Computed values

β-Si3N4, iron-for-silicon substitution (Fe_{Si}), q = -2, spin state 2S = 4 by HSE06 (partly with r2SCAN force constants) + T-matrix (remark: not checked against measurements; the defect's scattering is probably a little low; a charged defect's resonance can depend on the cell's size; leaves out scattering by the defect's spin or reorientation; this method makes the pure crystal's conductivity far too high) => ν_res, lowest resonant scattering frequency of phonons, sharp or broad, from phase shifts 3.9 THz
rutile GeO2 (P4_2/mnm), tin-for-germanium substitution (Sn_{Ge}), uncharged by PBEsol (partly with r2SCAN force constants) + T-matrix (remark: not checked against measurements) => ν_res, lowest resonant scattering frequency of phonons, sharp or broad, from phase shifts 3.7 THz
zinc-blende InAs, silicon interstitial (Si_{i}), net charge +2 e by HSE06 (partly with r2SCAN force constants) + T-matrix (remark: not checked against measurements; the defect's scattering is probably a little low; a charged defect's resonance can depend on the cell's size) => ν_res, lowest resonant scattering frequency of phonons, sharp or broad, from phase shifts 2.4 THz
w-AlN, palladium-for-aluminum substitution (Pd_{Al}), uncharged, 3 unpaired e⁻ by PBEsol (partly with r2SCAN force constants) + T-matrix (remark: not checked against measurements; leaves out scattering by the defect's spin or reorientation) => ν_res, lowest resonant scattering frequency of phonons, sharp or broad, from phase shifts 3.0 THz
beta-SiC, barium-for-carbon substitution (Ba_{C}), net charge +4 e by PBEsol (partly with r2SCAN force constants) + T-matrix (remark: not checked against measurements; the defect's scattering is probably a little low; a charged defect's resonance can depend on the cell's size; from a small supercell, whose images affect the defect strongly) => ν_res, lowest resonant scattering frequency of phonons, sharp or broad, from phase shifts 2.0 THz
zinc-blende InP, magnesium interstitial (Mg_{i}), net charge +2 e by r2SCAN + T-matrix (remark: not checked against measurements; the defect's scattering is probably a little low; a charged defect's resonance can depend on the cell's size) => ν_res, lowest resonant scattering frequency of phonons, sharp or broad, from phase shifts 2.9 THz
zinc-blende GaAs (F-43m), Sb on Ga's site, neutral by HSE06 (partly with r2SCAN force constants) + T-matrix (remark: not checked against measurements; rough, as its electronic state depends on the k-points; the force constants are rough) => ν_res, lowest resonant scattering frequency of phonons, sharp or broad, from phase shifts 0.90 THz
monoclinic Ga2O3, niobium-for-gallium substitution (Nb_{Ga}), octahedral Ga site, charge state +1, 1 unpaired electron by r2SCAN + T-matrix (remark: not checked against measurements; the defect's scattering is probably a little low; a charged defect's resonance can depend on the cell's size; leaves out scattering by the defect's spin or reorientation) => ν_res, lowest resonant scattering frequency of phonons, sharp or broad, from phase shifts 3.1 THz
wurtzite InN (P6_3mc), tungsten-for-indium substitution (W_{In}), net charge +3 e by r2SCAN + T-matrix (remark: not checked against measurements; the defect's scattering is probably a little low; a charged defect's resonance can depend on the cell's size) => ν_res, lowest resonant scattering frequency of phonons, sharp or broad, from phase shifts 4.9 THz
C (Fd-3m), interstitial Al, charge +2, 1 unpaired electron by r2SCAN + T-matrix (remark: not checked against measurements; leaves out scattering by the defect's spin or reorientation) => ν_res, lowest resonant scattering frequency of phonons, sharp or broad, from phase shifts 9.5 THz
B1 MgO, gold-for-magnesium substitution (Au_{Mg}), q = +1, spin state 2S = 2 by PBEsol (partly with r2SCAN force constants) + T-matrix (remark: not checked against measurements; the defect's scattering is probably a little low; a charged defect's resonance can depend on the cell's size; leaves out scattering by the defect's spin or reorientation) => ν_res, lowest resonant scattering frequency of phonons, sharp or broad, from phase shifts 3.6 THz
alpha-Al2O3 (R-3c), phosphorus interstitial (P_{i}), net charge -1 e by PBEsol (partly with r2SCAN force constants) + T-matrix (remark: not checked against measurements; the defect's scattering is probably a little low; a charged defect's resonance can depend on the cell's size) => ν_res, lowest resonant scattering frequency of phonons, sharp or broad, from phase shifts 3.9 THz
zinc-blende AlP (F-43m), F on P's site, charge +2, F relaxed off the site by HSE06 (partly with r2SCAN force constants) + T-matrix (remark: not checked against measurements; the defect's scattering is probably a little low; a charged defect's resonance can depend on the cell's size) => ν_res, lowest resonant scattering frequency of phonons, sharp or broad, from phase shifts 6.5 THz
bixbyite In2O3, molybdenum-for-indium substitution (Mo_{In}), C2 site of the In sublattice, net charge +3 by PBEsol (partly with r2SCAN force constants) + T-matrix (remark: not checked against measurements; the defect's scattering is probably a little low; a charged defect's resonance can depend on the cell's size) => ν_res, lowest resonant scattering frequency of phonons, sharp or broad, from phase shifts 3.8 THz
monoclinic ZrO2, aluminum-for-zirconium substitution (Al_{Zr}), net charge -1 e by PBEsol (partly with r2SCAN force constants) + T-matrix (remark: not checked against measurements; the defect's scattering is probably a little low; a charged defect's resonance can depend on the cell's size; the host's anharmonic force constants fit less well than usual) => ν_res, lowest resonant scattering frequency of phonons, sharp or broad, from phase shifts 6.5 THz
zinc-blende GeSi (F-43m), magnesium-for-silicon substitution (Mg_{Si}), ordered structure, neutral charge state, 2 unpaired electrons by r2SCAN + T-matrix (remark: not checked against measurements; leaves out scattering by the defect's spin or reorientation; the change in the bonds probably reaches beyond the atoms calculated; rough, as its electronic state depends on the k-points; the real, disordered material conducts heat much less well; sensitive to a small gap between the defect's levels) => ν_res, lowest resonant scattering frequency of phonons, sharp or broad, from phase shifts 2.1 THz
cubic AlSb, chlorine-for-antimony substitution (Cl_{Sb}), neutral, Cl relaxed off-center, resembling a vacancy-interstitial pair by r2SCAN + T-matrix (remark: not checked against measurements) => ν_res, lowest resonant scattering frequency of phonons, sharp or broad, from phase shifts 3.1 THz
cassiterite (SnO2), phosphorus-for-tin substitution (P_{Sn}), net charge +1 e by r2SCAN + T-matrix (remark: not checked against measurements; the defect's scattering is probably a little low; a charged defect's resonance can depend on the cell's size) => ν_res, lowest resonant scattering frequency of phonons, sharp or broad, from phase shifts 4.6 THz
zinc-blende BP, gallium-for-boron substitution (Ga_{B}), uncharged by HSE06 (partly with r2SCAN force constants) + T-matrix (remark: not checked against measurements) => ν_res, lowest resonant scattering frequency of phonons, sharp or broad, from phase shifts 4.8 THz
monoclinic HfO2 (P2_1/c), hydrogen-for-oxygen substitution (H_{O}), threefold-coordinated O site, +1 charge state by r2SCAN + T-matrix (remark: not checked against measurements; the defect's scattering is probably a little low; a charged defect's resonance can depend on the cell's size; the host's anharmonic force constants fit less well than usual) => ν_res, lowest resonant scattering frequency of phonons, sharp or broad, from phase shifts 8.2 THz
ZnInGaO4 (R3m), Rh on In's site, ordered model, neutral by PBEsol (partly with r2SCAN force constants) + T-matrix (remark: not checked against measurements; the real, disordered material conducts heat much less well) => ν_res, lowest resonant scattering frequency of phonons, sharp or broad, from phase shifts 3.9 THz
diamond cubic Si, selenium at a substitutional site (Se_{Si}), net charge +2 e by r2SCAN + T-matrix (remark: not checked against measurements) => ν_res, lowest resonant scattering frequency of phonons, sharp or broad, from phase shifts 7.0 THz
cubic BN, oxygen interstitial (O_{i}), q = +1, 1 unpaired spin by HSE06 (partly with r2SCAN force constants) + T-matrix (remark: not checked against measurements; the defect's scattering is probably a little low; a charged defect's resonance can depend on the cell's size; leaves out scattering by the defect's spin or reorientation; from a small supercell, whose images affect the defect strongly) => ν_res, lowest resonant scattering frequency of phonons, sharp or broad, from phase shifts 10 THz
B4 ZnO, indium-for-zinc substitution (In_{Zn}), net charge +1 e by r2SCAN + T-matrix (remark: not checked against measurements; the defect's scattering is probably a little low; a charged defect's resonance can depend on the cell's size) => ν_res, lowest resonant scattering frequency of phonons, sharp or broad, from phase shifts 2.3 THz